Computed values

Within B3LYP-D4/C-PCM with no outer waters, [Zn(CH2N5)(OH)(H2O)3](aq) (distorted trigonal bipyramidal, singlet, ligand bound by 1 ring N; ligand, in any protonation state: 5-aminotetrazolate) is found to have a d(Zn–N_ring) of 2.037 Å, a Zn–OOH distance of 1.910 Å, a shortest Zn–O(water) distance of 2.111 Å and a longest Zn–water bond distance of 2.258 Å.